First-principles data

Within GGA-PBEsol, F at the [1-10]-tilt Σ11 (113) symmetric grain boundary in fcc Rh (1.19 solute atoms/nm²) (remark: the same calculation in r2SCAN missed its lab check) is found to have a segregation energy from its most stable site in bulk Rh (negative if bound) (most stable site) of -0.80 eV.